Simulation summary

We ran PET-OMat-S+D3(BJ) (machine-learned potential) on GaAl2In2BAs6 (#8) and found that its polycrystalline longitudinal sound velocity is 4.840 km/s, its transverse sound velocity v_t of the polycrystalline aggregate is 2.660 km/s and its elastic-constant Debye temperature T_D is 311.4 K.
When AlGaPSb (#26) is calculated with GGA-PBEsol, the polycrystalline longitudinal sound velocity is 5.177 km/s, the transverse sound velocity v_t of the polycrystalline aggregate is 2.917 km/s and the elastic-constant Debye temperature T_D is 333.8 K.